{"compound": "tetragonal Ti-Ru-Fe compound Ti₄RuFe₃", "space_group": "P4/mmm, #123", "method": "hybrid DFT (HSE06)", "remark": "doubtful: it includes the strain energy of another functional's geometry", "E_f [eV/atom]": -0.25}